Calculated properties

HSE06 hybrid DFT predicts that tetragonal MnFeN2 in I-42d has a theoretical bandgap energy of 0.0 eV.

HSE06 hybrid DFT gives monoclinic ScAl7N8 in Cm a theoretical bandgap energy of 5.3 eV.